r²SCAN+rVV10 predicts that HfCp2Cl2 adsorbed on bare RuO2(110) (coverage 0.85 × 10¹⁴ cm⁻², molecular state) (remark: the slab's magnetism is unchecked; the slab's magnetism is probably much exaggerated; at best metastable, as a reacted form is lower in r2SCAN+rVV10) has an adsorbate charge state from Bader charge analysis (net charge, electron gain negative) of 0.20 e, a change in work function on adsorption (ΔΦ) of -1.95 eV and an absolute net spin population of the adsorbate from Hirshfeld analysis of 0.02 Bohr magnetons.